Calculated properties

[PW91] zinc-blende GaP, uniaxial [110] strain of +1%: hole effective mass mh* harmonically averaged over directions = 0.218 m_0; vs experiment: unstrained GaP (F-43m): hole mass 0.6 m_e (single value)
[DFT (LDA)] NbPtSe4 (space group No. 10) (remark: doubtful: it includes the strain energy of another functional's geometry): E_f = -0.5 eV per atom
[DFT (LDA)] BaSrZr2O6 (space group No. 25), uniaxial [001] strain of +1.5%: effective mass of electrons = 0.57 m_0
[DFT-PBEsol] CrTi6C4Ge (space group No. 187) (remark: doubtful: the run may have ended in a false, metastable or unconverged electronic or spin state): electronic DOS in a window of about ±0.4 eV centered on the Fermi energy = 0.620 states/eV per atom, max. atomic spin moment ms = 0.000 μ_B
[GFN1-xTB (tight binding)] CuAu-ordered In0.5Ga0.5P (space group No. 115): atomic volume = 24 Å³ per atom
[PBE+U] Ag2NiCrF7 (space group No. 74): E_f = -2.2 eV per atom
[HSE06@PBE] CaMg2Sb2 (space group P-3m1), -0.5% uniaxial strain along [11-20]: computed lowest direct band-gap energy E_dir = 2.018 eV
[DFT-PBE] KI (space group No. 221): theoretical density = 3.362 g/cc, mean nearest-neighbor separation = 3.762 Å, length of lattice vector a = 4.344 Å, ⟨dNN⟩ (K site, 8-fold coordination) = 3.762 Å; vs experiment: KI (Fm-3m): density 3.175 g/cm³
[DFT-r2SCAN] Mg2HgIn2Ga (space group No. 6), cell parameters taken from Mg2HgIn2Pb: electronic DOS in a window of about ±0.4 eV centered on the Fermi energy = 0.407 states/eV per atom
[DFT-PBE] Li2TaNbS6 (space group R3), +2% biaxial strain in the (0001) plane: computed Eg = 0.9 eV
[MACE-MPA-0 (machine-learned potential)] ordered CdSe0.5Te0.5 (space group No. 187): atomic volume = 26 Å³ per atom
[DFT-r2SCAN] AuAg9In2 (space group Cmmm), at 6 GPa: atomic volume = 17 Å³ per atom
[PBE+D3(BJ)] NbMo3Se8 (space group No. 6): E_f = -0.6 eV per atom
[DFT-PBE] RhCu2Al6 (space group C2/m): shortest Al nearest-neighbour distance = 2.499 Å, longest Al bond length in the first coordination shell = 3.063 Å
[RPBE+D3] InGaS2 (space group P-6m2): computed Eg = 1.1 eV
[PET-OMat-S (machine-learned potential)] Mn5FeSn2 (space group No. 38), uniaxial [010] strain of +1%: atomic volume = 13 Å³ per atom
[DFT-PBE] Hf2ZrGeO8 (space group No. 25): E_f = -2.8 eV per atom
[DFT (LDA)] Ca2HfZrO6 (space group No. 123): E_f = -3.6 eV per atom
[HSEsol] Pb2SSe, sheet, +2% uniaxial strain along a shortest lattice vector: computed lowest direct band-gap energy E_dir = 1.723 eV
[DFT-PBE] TiWRu2 (space group P4/mmm): atomic volume = 15 Å³ per atom
[PET-MAD-S 1.6 (machine-learned potential)] InBBi2 (space group No. 160): E_f = 0.5 eV per atom
[PBE+D3(BJ)] CaMgAsI (space group No. 25): lowest zone-center optical phonon frequency (negative if imaginary) = 33.45 cm⁻¹
[PBE0] Ca3AsSb (space group No. 221), uniaxial [110] strain of +1.2%: computed lowest direct band-gap energy E_dir = 1.593 eV
[DFT-PBEsol] Be2C (space group Fm-3m), +2.4% biaxial strain in the (110) plane, other dimensions held: computed Eg = 0.9 eV